1. Ru2B3 [P63/mmc, no. 194]: DFT (r2SCAN) energy of formation -0.36 eV per atom
2. SrBi5O9 [P1, no. 1]: r2SCAN+rVV10 energy of formation -1.49 eV per atom
3. α-MoCl5 [C2/m, no. 12]: r2SCAN+U+rVV10 energy of formation -0.90 eV per atom [lab value: formation enthalpy = -527 kJ/mol, or -0.91 eV/atom (298 K)]
4. Sr5Bi2O2 [P4/mmm, no. 123]: r2SCAN+rVV10 energy of formation -1.97 eV per atom
5. TaFe [R-3m, no. 166]: DFT (r2SCAN) energy of formation -0.09 eV per atom
6. Tl6SnBr8 [R-3, no. 148]: r2SCAN+rVV10 energy of formation -0.90 eV per atom
7. CrIr7N16 [P1, no. 1]: DFT (r2SCAN) energy of formation 0.25 eV per atom
8. La2Ni5B4 [C2/m, no. 12]: DFT (r2SCAN) energy of formation -0.48 eV per atom